Computed values

At the r²SCAN+U level, the manganese vanadium fluoride MnVF₅ (space group Immm) shows an n-type DOS effective mass of 31 mₑ, a Nc at 300 K of 4.2e+21 cm⁻³, an energy difference from the first conduction band to the next with the same spin of 1.18 eV, a mh* of 19 mₑ, a m*_DOS,h of 19 mₑ and a valence-band effective DOS at 300 K of 2.1e+21 cm⁻³.
At the r²SCAN+rVV10 level, K(NH₃)OH (space group C2/m) shows a shortest O–H distance of 0.97 angstrom, a shortest N–H distance of 1.02 angstrom and a shortest K–O distance of 2.65 angstrom.
At the r2SCAN level, the barium strontium magnesium fluoride BaSrMgF₆ (space group P-31c) shows a ΔHf of -3.98 eV atom⁻¹.
At the r2SCAN level, the zirconium nickel silicide ZrNiSi₂ (space group Immm) shows a ρλ product along the least favorable axis of 55.5 ×10⁻¹⁶ Ω m².
According to r²SCAN+U, cuprous chromite (space group R-3m) has a separation of the two highest valence bands in the VBM spin channel of 0.00 eV.
According to r2SCAN, Rb3NaBe2H8 (space group P-3m1) has a C11 of 45.0 GPa, a C12 of 13.9 GPa, a C13 of 7.9 GPa, a C33 of 41.2 GPa, a C44 of 12.1 GPa and a C14 of -2.9 GPa.
At the r²SCAN+rVV10 level, the barium europium iodide BaEu₂I₆ (space group P-31m) shows a distance to the convex hull of 57 meV per atom, an atomisation energy per atom of 3.63 eV atom⁻¹, a mass density of 4.68 g/cm^3 and a ΔHf (incl. SOC) of -1.858 eV atom⁻¹.
At the r2SCAN level, the lanthanum silver nitride La₄AgN₂ (space group Cmcm) shows a lanthanum 5d occupation number per atom of 1.9, a centroid of the occupied La 5d PDOS (EF = 0) of -1.81 eV, a lanthanum 4f occupation number per atom of 0.2, a centroid of the occupied La 4f PDOS (EF = 0) of -1.95 eV, a silver 4d occupation number per atom of 9.7 and a centroid of the occupied Ag 4d PDOS (EF = 0) of -5.21 eV.
According to r2SCAN, the sodium cadmium zinc fluoride NaCd₂ZnF₈ (space group Cmmm) has a net magnetization of 0.00 μB per atom.
According to r²SCAN+rVV10, the strontium calcium arsenide Sr₂CaAs₂ (space group P-3m1) has a hole effective mass mh* in the (001) plane of 1.6 mₑ and a mh* (∥ c) of 0.17 mₑ.
According to r²SCAN+U+rVV10, CuFe2Cl8 (space group C2/m) has a net magnetization of 0.00 μB per atom.
According to r²SCAN+rVV10 shifted to the HSE06 gap, the calcium ytterbium bromide CaYbBr₄ (space group C2/m) has a direct absorption onset at α = 1 μm⁻¹ of 3.32 eV, a calculated onset energy in excess of the band gap Eg of 0.03 eV, a direct absorption onset at α = 10 μm⁻¹ of 3.55 eV, an α_direct at λ = 589 nm of 0.00 per μm and an ideal solar conversion efficiency of a 0.5 micron thick PV cell without phonon-assisted absorption of 2.1 %.
According to r2SCAN, the molybdenum nickel germanide MoNiGe (space group Pnma) has an imaginary part of the interband dielectric function at 3 eV of 17 and an imaginary part of the interband dielectric function at 5 eV of 11.
According to r2SCAN, ScPt2Zn (space group Pmmn) has a scandium 3d occupation number per atom of 1.9, a centroid of the occupied Sc 3d PDOS (EF = 0) of -3.01 eV, a platinum 5d occupation number per atom of 9.1, a centroid of the occupied Pt 5d PDOS (EF = 0) of -3.50 eV, a zinc 3d occupation number per atom of 10 and a centroid of the occupied Zn 3d PDOS (EF = 0) of -7.49 eV.
According to r2SCAN, GaRh5S8 (space group F-43m) has a real part of the dielectric function at 633 nm of 8.4 and an imaginary dielectric function ε2(633 nm) of 17.
At the r2SCAN level, the sodium zirconium fluoride Na₅Zr₂F₁₃ (space group C2/m) shows a modulus of rigidity of 23.5 GPa, an E of 61.2 GPa, a ν of 0.30, a mass density of 3.42 g/cm^3, a bulk modulus of 51.2 GPa and an A^U of 0.79.